| Crystal | Case | Method | Remark | Transition level above valence band of GaN (+2/+1) [eV] |
|---|---|---|---|---|
| Ga vacancy near the SiO₂ interface on both polar faces of GaN | 6.0 Å deep in GaN from interface 1, the Ga-polar (0001) face of GaN in contact with SiO₂, 4-fold N coordinated | TASK | one site in one model; a metastable level in HSE06; the defect moves or rebonds away from this site; the same calculation in HSE06 missed its lab check | 0.56 |
| N dangling bond (two Si back-bonds) with Se at the N site, near the polar-face Si₃N₄/GaN interface | a-Si₃N₄/GaN(000-1) N-face, interface 2, 2.5 Å into the a-Si₃N₄ | r2SCAN | one site in one model; the glass itself may hold the carrier; the same calculation in HSE06 missed its lab check | 0.76 |